crystal; symmetry; system; theory; remark; result
γ-H2CdO2; -; Ag_{Cd} center, sublattice concentration 1/6; PBEsol+D3; -; "net spin moment of the cell 1 μB; largest spin moment on one atom 0.444 μB"
TiTa4NbC6; P3m1; -; HSE06; -; density of states within about 0.4 eV of the Fermi level 0.273 states/eV per atom
ZrTi2Co6P6; Fmmm; -; PBEsol; doubtful: it relaxed to a cell whose proportions differ from the given one's by over 8%; net moment 0.18 μB/atom
Ru3Co2Ni2; Cm; -; MACE-MPA-0 (machine-learned potential); -; "shear modulus (Hill average) 125.8 GPa; Young's modulus (Hill average) 320.7 GPa; Poisson's ratio (Hill average) 0.274; longitudinal speed of sound in a polycrystal 6.257 km/s; transverse speed of sound in a polycrystal 3.489 km/s; elastic Debye temperature 500.3 K"
TiAuIn2; P4/mmm; neutral V_{Au} center, 32-site supercell; v2-sregTM; -; density of states within about 0.4 eV of the Fermi level 0.602 states/eV per atom
InAlPAs; P1; neutral Al vacancy (next to 3 As and 1 P), 32-atom cell, from the pure elements; SevenNet-0 (machine-learned potential); -; defect formation energy 2.65 eV
Ba5SrO6; C2/m; -; PBEsol; -; volume 20.0 Å³/atom
KRhSe2 (10-10) surface; P-3m1; film 9.9 angstroms in thickness; HISS+SOC; doubtful: it includes the strain energy of another functional's geometry; surface energy 0.54 J/m2
ReTe2; P-1; -; r2SCAN+D3(BJ); -; calculated smallest direct gap 0.916 eV
Na3Sr3Sb2Bi; P-62m; -; PBEsol; -; "hole mass (harmonic mean over directions) 0.213 m_e; shear modulus (Hill average) 22.36 GPa; Young's modulus (Hill average) 53.84 GPa; elastic constant C11 54.58 GPa; elastic constant C12 13.69 GPa"
Pt2NiGe4; R-3m; -; MACE-MPA-0 (machine-learned potential); -; bulk modulus 118 GPa
HMnOCl; Cmc21; Zn_{Mn} center, sublattice concentration 1/8; LDA; -; "net spin moment of the cell 5 μB; largest spin moment on one atom 4.793 μB"
BaPd2Ge; P63/mmc; -; r²SCAN; -; "lattice constant a 4.417 Å; lattice constant c 11.13 Å"
InGa3Al2Te6; Cm; -; rev-vdW-DF2; -; energy of mixing from Ga2AlTe3 and In2AlTe3 in the C2/m structure 0.229 meV/atom
Zr4N5; -; (100) thin film, ≈11 Å thick, N → C substitution at the outermost N sites; HSE06; -; work function 2.88 eV
VCr7 (1 0 0) surface; I4/mmm; film 4.0 angstroms in thickness; r²SCAN; -; "mean distance to the nearest neighbour 2.267 Å; distance between the film's outermost nuclei 2.161 Å; shortest distance between two atoms 2.226 Å"